Within HSE06 on r²SCAN+rVV10 geometries, a free-standing (010)-oriented film of polar orthorhombic HfO2 (Pmn21, 5 cation layers thick) (indexed on a 3.4 × 5.1 × 3.8 Å cell, bare) (remark: not checked against measurements) is found to have a surface energy (mean of both faces) of 1.4 J/m^2, an E_rel (reference: bulk monoclinic P21/c) of 591.5 meV per cation, a parent-crystal ΔE vs. bulk monoclinic (P21/c) of 135.6 meV per cation and an unsigned vacuum potential jump ΔV_vac between opposite faces of 0.71 eV.

a free-standing (011) film of 8 cation layers cut from polar orthorhombic (Pca21) ZrO2 (polar axis c, in-plane lattice relaxed, with areas as cut, with 1 × (OH⁻ added on the positive face and H⁺ added on the negative face) per 38 Å² cell) was studied in r²SCAN on r²SCAN+rVV10 geometries (remark: not checked against measurements), where its surface energy (mean of both faces, relative to the crystal and free H2O at 0 K) equals 1.1 J/m^2, its E_rel w.r.t. monoclinic P21/c bulk and H2O(g) at 0 K equals 373.5 meV per cation and its parent-crystal ΔE vs. bulk monoclinic (P21/c) equals 50.0 meV per cation.

Within r²SCAN on r²SCAN+rVV10 geometries, an unsupported (110) nanosheet comprising 8 cationic layers of orthorhombic Pca21-Hf0.5Zr0.5O2 (polar axis c, Hf and Zr in alternate planes, with 3 × (O added as a peroxide) on each face per 37 Å² cell) (remark: not checked against measurements) is found to have a surface energy (mean of both faces, relative to the crystal and free O2 at 0 K) of 2.4 J/m^2, an E_rel w.r.t. monoclinic P21/c bulk and O2(g) at 0 K of 738.6 meV per cation, a parent-crystal ΔE vs. bulk monoclinic (P21/c) of 55.3 meV per cation, a peroxide formation energy per added O, referenced to the clean slab and O2 (negative = exothermic) of 0.503 eV and an unsigned vacuum potential jump ΔV_vac between opposite faces of 0.41 eV.